[r2SCAN, from the optical spectrum] ZrFe3Si2 (C2/m): free-carrier plasma frequency ω_p = 1.72 eV
[r2SCAN, from the optical spectrum] Pr₅Bi₄Te (I4/m): free-carrier plasma frequency ω_p = 3.05 eV
[r2SCAN+rVV10, from the optical spectrum] Sc₃S₂ (R3̄m): free-carrier plasma frequency ω_p = 2.68 eV
[r2SCAN+rVV10, from the optical spectrum] Ni₂MnTe₃ (P6₃/mmc): free-carrier plasma frequency ω_p = 1.89 eV
[r2SCAN, from the optical spectrum] CrB-type ScGa: free-carrier plasma frequency ω_p = 3.52 eV
[r2SCAN+rVV10, from the optical spectrum] Sc₄AsTe₃ (Cmmm): free-carrier plasma frequency ω_p = 3.03 eV
[r2SCAN, from the optical spectrum] Ru₂Si (Pnma): free-carrier plasma frequency ω_p = 3.61 eV
[r2SCAN+rVV10, from the optical spectrum] Mo₃Al₂GeSi₃ (C2): free-carrier plasma frequency ω_p = 2.70 eV
[r2SCAN, from the optical spectrum] V₅SiB₂ (I4/mcm), wavelength: 430, thickness: 10: free-carrier plasma frequency ω_p = 3.04 eV
[r2SCAN+rVV10, from the optical spectrum] SrBiMn2O6 (I4mm): free-carrier plasma frequency ω_p = 3.31 eV
[r2SCAN, from the optical spectrum] Zr₃NbC₄ (Cmmm): free-carrier plasma frequency ω_p = 5.05 eV
[r2SCAN, from the optical spectrum] Heusler Co₂ZrSn (Fm3̄m): free-carrier plasma frequency ω_p = 3.18 eV
[r2SCAN+rVV10, from the optical spectrum] La₁₀C₄I₁₅ (P1̄): free-carrier plasma frequency ω_p = 0.77 eV
[r2SCAN, from the optical spectrum] Sr₃YIr₈ (R3m): free-carrier plasma frequency ω_p = 3.12 eV
[r2SCAN, from the optical spectrum] Sc₂Co₃Si₅ (C2/c): free-carrier plasma frequency ω_p = 1.84 eV
[r2SCAN, from the optical spectrum] LiLa3Al2 (P-3m1): free-carrier plasma frequency ω_p = 1.97 eV
[r2SCAN+rVV10, from the optical spectrum] Sc₃SbTe₂ (R3̄m): free-carrier plasma frequency ω_p = 3.23 eV
[r2SCAN, from the optical spectrum] Pa₂ZnAl₃ (P6₃/mmc): free-carrier plasma frequency ω_p = 3.06 eV
[r2SCAN, from the optical spectrum] BaMg₆Zn₂ (P2/m): free-carrier plasma frequency ω_p = 4.88 eV
[r2SCAN, from the optical spectrum] Co₃Al₂B₂ (Cmmm): free-carrier plasma frequency ω_p = 4.05 eV
[r2SCAN, from the optical spectrum] ZrMnPt6 (Fm-3m): free-carrier plasma frequency ω_p = 4.31 eV
[r2SCAN, from the optical spectrum] Y4CoCu3 (Pmm2): free-carrier plasma frequency ω_p = 3.16 eV
[r2SCAN+rVV10, from the optical spectrum] Pd₈Se (I4/mmm): free-carrier plasma frequency ω_p = 4.04 eV
[PBEsol, from the optical spectrum] CsCl-type ScZn, wavelength: 555, thickness: 200: free-carrier plasma frequency ω_p = 4.50 eV
[r2SCAN+rVV10, from the optical spectrum] SrGa3Ge (I4mm), wavelength: 633, thickness: 10: free-carrier plasma frequency ω_p = 5.30 eV
[r2SCAN, from the optical spectrum] Sr₂TaNb₄O₉ (P4/mmm): free-carrier plasma frequency ω_p = 3.03 eV
[r2SCAN+rVV10, from the optical spectrum] MnSn₄ (I4/mmm): free-carrier plasma frequency ω_p = 6.44 eV
[r2SCAN, from the optical spectrum] Zr₄Zn₂O (Fd3̄m): free-carrier plasma frequency ω_p = 1.57 eV
[r2SCAN, from the optical spectrum] Ti₃O₄ (I4/mmm), wavelength: 633, thickness: 10: free-carrier plasma frequency ω_p = 5.98 eV
[r2SCAN, from the optical spectrum] MgTi₄N₅ (I4/m), wavelength: 633, thickness: 10: free-carrier plasma frequency ω_p = 5.10 eV
[r2SCAN+rVV10, from the optical spectrum] CsPd₂Sb (Pmmn): free-carrier plasma frequency ω_p = 3.79 eV
[r2SCAN, from the optical spectrum] Mg₅Pd₂ (P6₃/mmc): free-carrier plasma frequency ω_p = 4.96 eV